The (110) surface plane of tetragonal Nb-Mo compound NbMo2 (I4/mmm, #139) (d_slab = 13.4 Å) was studied in MVS, where its E_vac − EF equals 4.52 eV.